- Rh3TlSnS2 in R-3m: HSE06 calculated least direct gap 0.39 eV
- LaGaOSe2 in #29: QSGW calculated band gap 3.42 eV